{"formula": "monoclinic Ni3Sn4(100) contact to tetragonal ThOS(001), fit 2", "xc": "r2SCAN+rVV10 with HSE06 band edges", "remark": "this method failed a lab check: a barrier's change between two metals on one substrate", "electron barrier [eV]": -0.124, "hole barrier [eV]": 1.97}
{"formula": "Cmcm CaPtO3(110) on I-42d CuGaS2(110)", "xc": "r2SCAN+rVV10 with HSE06 band edges", "valence offset (film less substrate) [eV]": -0.436, "conduction offset (film less substrate) [eV]": 0.489}
{"formula": "tetragonal In(101) with a hexagonal Nb5N6(0001) overlayer", "xc": "r2SCAN+rVV10", "work of separation [J/m²]": 1.76, "shortest distance across [Å]": 2.91, "contact potential [eV]": -0.461}
{"formula": "cubic Si(100) with a rhombohedral NaErS2(10-14) overlayer", "xc": "r2SCAN+rVV10", "shortest distance across [Å]": 2.28, "interface dipole [eV]": -1.77}
{"formula": "cubic Cu(100) with a cubic Ti3InN(100) overlayer", "xc": "r2SCAN+rVV10", "work of separation [J/m²]": 3.41, "shortest distance across [Å]": 2.11, "contact potential [eV]": -0.987}
{"formula": "interface between Cu and HfO2", "xc": "r2SCAN meta-GGA", "remark": "a learned potential made the glass; this method failed a lab check: effective work function on HfO₂", "effective work function [eV]": 4.05}
{"formula": "cubic AlAs(110) with a cubic Si(100) overlayer", "xc": "r2SCAN+rVV10", "work of separation [J/m²]": 1.24, "shortest distance across [Å]": 2.34, "interface dipole [eV]": 0.320}
{"formula": "sodium bismuth fluoride (NaBiF4)", "sg": "P4/mmm", "xc": "r2SCAN meta-GGA", "density [g/cm³]": 6.01, "energy above competing phases [meV/atom]": 15, "cohesive energy [eV/atom]": 3.89}
{"formula": "orthorhombic ZnCl2(100)/tetragonal SrS2(100) heterostructure", "xc": "r2SCAN+rVV10 with HSE06 band edges", "valence offset (film less substrate) [eV]": -3.47, "conduction offset (film less substrate) [eV]": -0.274}
{"formula": "monoclinic TaON(11-1) with a rhombohedral AgScO2(01-12) overlayer", "xc": "r2SCAN+rVV10", "work of separation [J/m²]": 1.63, "shortest distance across [Å]": 2.11, "interface dipole [eV]": -1.33}
{"formula": "monolayer WSi2N4 stacked on monolayer ZrS2", "xc": "r2SCAN+rVV10 with HSE06 band edges", "remark": "unreliable, as it has next to no gap", "electron barrier from the lower sheet into the upper [eV]": 2.09}
{"formula": "monoclinic NbAs2(001) contact to orthorhombic LaYO3(100)", "xc": "r2SCAN+rVV10 with HSE06 band edges", "remark": "this method failed a lab check: a barrier's change between two metals on one substrate", "electron barrier [eV]": 2.12, "hole barrier [eV]": 4.24}
{"formula": "Mg3MoO6", "sg": "R3", "xc": "r2SCAN meta-GGA", "work of adhesion to Ag(001) by r2SCAN [J/m²]": 0.60}
{"formula": "Fm-3m Cu(100) on I4mm Pb2ZrTiO6(110) [perovskite (100)]", "xc": "r2SCAN+rVV10", "remark": "this method failed a lab check: work of separation", "work of separation [J/m²]": 1.40}
{"formula": "InAs(001) covered by Ti3SiC2", "xc": "r2SCAN with HSE06 band edges", "remark": "this method failed a lab check: a barrier's change between two contacts on one III–V crystal; this method failed a lab check: a barrier's change between two nitrides or other such compounds on Si or Ge", "electron barrier [eV]": -0.520, "hole barrier [eV]": 0.770}
{"formula": "AlSb(001) covered by PdIn", "xc": "r2SCAN with HSE06 band edges", "remark": "this method failed a lab check: a barrier's change between two contacts on one III–V crystal; this method failed a lab check: a barrier's change between two nitrides or other such compounds on Si or Ge", "electron barrier [eV]": 0.989, "hole barrier [eV]": 0.582}
{"formula": "cubic RuS2(100) with a cubic GaP(100) overlayer", "xc": "r2SCAN+rVV10", "work of separation [J/m²]": 1.61, "shortest distance across [Å]": 2.47, "interface dipole [eV]": 0.0292}
{"formula": "cubic GaN(111)A/orthorhombic Ca2SnO4(010) heterostructure", "xc": "r2SCAN+rVV10 with HSE06 band edges", "valence offset (film less substrate) [eV]": 1.13, "conduction offset (film less substrate) [eV]": -0.336}
{"formula": "cubic ZnGa2O4(111) with a trigonal TiS2(0001) overlayer", "xc": "r2SCAN+rVV10", "work of separation [J/m²]": 0.951, "shortest distance across [Å]": 2.19, "interface dipole [eV]": 0.500}
{"formula": "magnesium cyanamide (MgCN2)", "sg": "R-3m", "case": "partner: Ag(111)", "xc": "r2SCAN meta-GGA", "work of adhesion to Ag(111) by r2SCAN [J/m²]": 0.26, "wetting ratio with Ag(111) by r2SCAN": 0.14, "energy of the interface with Ag(111) by r2SCAN [J/m²]": 1.19}
{"formula": "P-3m1 SrMg2Sb2(10-11) on P63mc InN(10-10)", "xc": "r2SCAN+rVV10", "work of separation [J/m²]": 1.25, "shortest distance across [Å]": 1.99, "interface dipole [eV]": -0.981}
{"formula": "cubic Cu(111) with a tetragonal ZrH2(101) overlayer, fit 2", "xc": "r2SCAN+rVV10", "work of separation [J/m²]": 2.51, "shortest distance across [Å]": 1.81, "contact potential [eV]": -1.17}
{"formula": "cubic RbF(100)/monoclinic Al2O3(100) heterostructure", "xc": "r2SCAN+rVV10 with HSE06 band edges", "valence offset (film less substrate) [eV]": -2.26, "conduction offset (film less substrate) [eV]": -1.16}
{"formula": "orthorhombic BaTiO3(010)/tetragonal Si3Ge(112) [diamond structure (110)] heterostructure", "xc": "r2SCAN+rVV10 with HSE06 band edges", "valence offset (film less substrate) [eV]": -3.27, "conduction offset (film less substrate) [eV]": -0.577}